First-principles data

TaKO₃ (C2/c), substitutional Ba on the K site, 1 in 8
functional: PBEsol
net magnetic moment of the simulation cell (spin only): 1 Bohr magnetons
largest on-site spin moment: 0.176 Bohr magnetons

wolframite-type TaGaO₄, substitutional Ni on the Ga site, 12.5% Ni
functional: SCAN+rVV10
net magnetic moment of the simulation cell (spin only): 1 Bohr magnetons
largest on-site spin moment: 1.043 Bohr magnetons

YAlO3 (Pnma), Ge substituting for Al, 1 in 8
functional: PBEsol+SOC
net magnetic moment of the simulation cell (spin only): 1 Bohr magnetons
largest on-site spin moment: 0.358 Bohr magnetons
maximum absolute site-resolved orbital moment m_orb: 0.000 Bohr magnetons

In3Al3P2As4 (P3m1), Si substituting for P (next to 4 Al), 1 in 6
functional: LDA
remark: doubtful
net magnetic moment of the simulation cell (spin only): 0.113 Bohr magnetons
largest on-site spin moment: 0.026 Bohr magnetons

AlGaBN₃ (Cc), neutral missing B atom, 36-atom cell
functional: r2SCAN
remark: doubtful: the cell, or its vacuum, may be too small for this result
net magnetic moment of the simulation cell (spin only): 1 Bohr magnetons
largest on-site spin moment: 0.389 Bohr magnetons

CuCs₅Sb₂ (R3̄m), neutral missing Sb atom, 32-atom cell
functional: LDA
remark: doubtful
net magnetic moment of the simulation cell (spin only): 0.499 Bohr magnetons
largest on-site spin moment: 0.132 Bohr magnetons

Ga₃N₂As (P6₃mc), substitutional Mn on the Ga site (next to 4 N), 1 in 24
functional: N12
remark: doubtful: the moment doesn't fit the electron count, so bands are partly filled on this k-mesh
net magnetic moment of the simulation cell (spin only): 4.393 Bohr magnetons
largest on-site spin moment: 4.149 Bohr magnetons

PdMg₂O₄ (Imma), substitutional Li on the Mg site (6-fold site), 1 in 16
functional: PBEsol
remark: doubtful: the moment doesn't fit the electron count, so bands are partly filled on this k-mesh
net magnetic moment of the simulation cell (spin only): 0.793 Bohr magnetons
largest on-site spin moment: 0.079 Bohr magnetons

zinc-blende BeSe, substitutional Bi on the Se site, 1 in 27
functional: LDA
remark: doubtful
net magnetic moment of the simulation cell (spin only): 0.250 Bohr magnetons
largest on-site spin moment: 0.049 Bohr magnetons

VCs₂Br₆ (Fm3̄m), substitutional Se on the Br site, 1 in 24
functional: r2SCAN
net magnetic moment of the simulation cell (spin only): 3 Bohr magnetons

PdSe (P4₂/m), substitutional Fe on the Pd site (site 2 of 3), 1 in 16
functional: HSE06
net magnetic moment of the simulation cell (spin only): 2.007 Bohr magnetons
largest on-site spin moment: 2.183 Bohr magnetons

Co3N (P6322), B substituting for N, 1 in 6
functional: HSEsol
net magnetic moment of the simulation cell (spin only): 31.98 Bohr magnetons
largest on-site spin moment: 1.857 Bohr magnetons

Ba3UAgS6 (R-3c), Ta substituting for U, 1 in 4
functional: DSH
net magnetic moment of the simulation cell (spin only): 3 Bohr magnetons
largest on-site spin moment: 1.285 Bohr magnetons

InGa4Al3As8 (Pm), Fe substituting for Ga (site 4 of 4), 1 in 16
functional: r2SCAN
net magnetic moment of the simulation cell (spin only): 5 Bohr magnetons
largest on-site spin moment: 3.627 Bohr magnetons

Sn₄ZrS₄Se₆ (P3m1), neutral missing Se atom (site 5 of 6), 45-atom cell
functional: r2SCAN+D3(BJ)
remark: doubtful: the moment doesn't fit the electron count, so bands are partly filled on this k-mesh
net magnetic moment of the simulation cell (spin only): 1.75 Bohr magnetons
largest on-site spin moment: 0.310 Bohr magnetons

beta-CuCNS (R3m), I substituting for S, 1 in 8
functional: TASK
net magnetic moment of the simulation cell (spin only): 1.008 Bohr magnetons
largest on-site spin moment: 0.416 Bohr magnetons

Y₂Se₂Te (Immm), substitutional Sb on the Te site, 1 in 7
functional: PBEsol
net magnetic moment of the simulation cell (spin only): 1 Bohr magnetons
largest on-site spin moment: 0.436 Bohr magnetons

BeCdSe2 (Pna21), Sb substituting for Se (site 1 of 2), 1 in 16
functional: r2SCAN+D3(BJ)-ATM
net magnetic moment of the simulation cell (spin only): 1 Bohr magnetons
largest on-site spin moment: 0.218 Bohr magnetons

Sn₅AlMn₆Zr (P6̄m2), neutral antisite Al on the Sn sublattice (site 3 of 4), 39-atom cell
functional: WC
remark: doubtful
net magnetic moment of the simulation cell (spin only): 37.01 Bohr magnetons

Li₂K₂SSe (P4mm), substitutional As on the S site, 1 in 4
functional: r2SCAN
net magnetic moment of the simulation cell (spin only): 1 Bohr magnetons
largest on-site spin moment: 0.463 Bohr magnetons

Cu₂Ba₂SSe₂ (C2/m), substitutional Ni on the Cu site, 1 in 8
functional: LDA
net magnetic moment of the simulation cell (spin only): 1 Bohr magnetons
largest on-site spin moment: 0.701 Bohr magnetons

H₂MnOCl₂ (Pnma), substitutional P on the O site, 12.5% P
functional: DSH
net magnetic moment of the simulation cell (spin only): 39 Bohr magnetons
largest on-site spin moment: 4.682 Bohr magnetons

rock-salt MgSe, substitutional Bi on the Se site, 1 in 27
functional: HSE06
net magnetic moment of the simulation cell (spin only): 1 Bohr magnetons
largest on-site spin moment: 0.320 Bohr magnetons

ordered ZnSe₀.₇₅Te₀.₂₅ (I4̄2m), neutral antisite Zn on the Te sublattice, 32-atom cell
functional: r2SCAN
remark: doubtful: the moment doesn't fit the electron count, so bands are partly filled on this k-mesh
net magnetic moment of the simulation cell (spin only): 1.778 Bohr magnetons
largest on-site spin moment: 0.197 Bohr magnetons

MoTiSTe₃ (P3m1), substitutional vanadium on the Ti site, 1 in 4
functional: r2SCAN
remark: doubtful: the moment doesn't fit the electron count, so bands are partly filled on this k-mesh
net magnetic moment of the simulation cell (spin only): 1.744 Bohr magnetons
largest on-site spin moment: 1.524 Bohr magnetons

ScGa3Al2N6 (R3), neutral Al vacancy (site 1 of 2), 48-atom cell
functional: LDA
net magnetic moment of the simulation cell (spin only): 3 Bohr magnetons
largest on-site spin moment: 0.640 Bohr magnetons

Ca5MnSe6 (C2/m), Br substituting for Se (site 2 of 2), 1 in 18
functional: r2SCAN0
net magnetic moment of the simulation cell (spin only): 14 Bohr magnetons
largest on-site spin moment: 4.719 Bohr magnetons

CuSeO₄ (P1̄), substitutional F on the O site (site 2 of 4), 1 in 24
functional: LDA
remark: doubtful
net magnetic moment of the simulation cell (spin only): 1 Bohr magnetons
largest on-site spin moment: 0.544 Bohr magnetons

CsBr₃ (Pnma), substitutional Te on the Br site (4-fold site), 1 in 24
functional: r2SCAN
net magnetic moment of the simulation cell (spin only): 1 Bohr magnetons
largest on-site spin moment: 0.376 Bohr magnetons

ordered Ga₀.₅Al₀.₅Cl₂ (P2₁/c), substitutional Se on the Cl site (site 2 of 4), 1 in 16
functional: mBJ
net magnetic moment of the simulation cell (spin only): 1 Bohr magnetons
largest on-site spin moment: 0.409 Bohr magnetons

HgCd₂S₃ (Cm), substitutional Cu on the Cd site (site 4 of 4), 1 in 12
functional: r2SCAN+D4
remark: doubtful: the moment doesn't fit the electron count, so bands are partly filled on this k-mesh
net magnetic moment of the simulation cell (spin only): 0.710 Bohr magnetons
largest on-site spin moment: 0.262 Bohr magnetons

CrLiCs₂I₆ (P3̄m1), substitutional Se on the I site, 1 in 18
functional: r2SCAN+rVV10
remark: doubtful
net magnetic moment of the simulation cell (spin only): 8 Bohr magnetons
largest on-site spin moment: 3.190 Bohr magnetons